Calculated properties

Sr4PBiO (space group I4mm, No. 107), Sb substitutional on Bi, 1 of 5 replaced
functional: DFT-PBEsol
substitution energy: -0.29 eV

LaPdAl11 (space group P-1, No. 2), neutral missing Al atom (next to 9 Al, 2 La and 1 Pd), 26 atoms per supercell
functional: OFR2
density of states within about 0.4 eV of the Fermi level: 0.435 states/eV per atom